First-principles data

With PET-MAD-S 1.6 (machine-learned potential), we obtain for FeB-type YPt a cell volume per atom of 22 Å3/atom.

Calculations on Sb4SeS [P-3m1] with optB88-vdW yield a cell volume per atom of 29 Å3/atom.